Calculated properties

formula; space group; case; functional; result
monoclinic Mg2HfO4; C2/m, no. 12; -0.75% (100) biaxial strain; DFT (PBEsol); "min. optical phonon freq. at Γ (imag. as negative) 141.7 cm⁻¹; average ε∞ 3.448; directionally averaged long-wavelength refractive index 1.857"
orthorhombic V5Ge; Cmmm, no. 65; under 10 GPa pressure; DFT (PBEsol); min. optical phonon freq. at Γ (imag. as negative) 132.8 cm⁻¹